{"compound": "YNi2Si2", "space_group": "I4/mmm", "method": "r2SCAN", "phonon energy below which half of the resistivity at 77 K lies [meV]": 17}
{"compound": "W2CoB2", "space_group": "Immm", "method": "r2SCAN", "phonon energy below which half of the resistivity at 77 K lies [meV]": 20}